DFT results

When IrV2Ti [P42/mmc, #131] is calculated with r2SCAN, the mean Bader effective charge QB of Ti is 1.14 e, the mean Bader effective charge QB of V is 0.71 e and the mean Bader effective charge QB of Ir is -2.57 e. When NpCuF6 [P-1, #2] is calculated with r²SCAN+U, the mean Bader effective charge QB of Cu is 1.46 e, the mean Bader effective charge QB of Np is 2.84 e and the mean Bader effective charge QB of F is -0.72 e.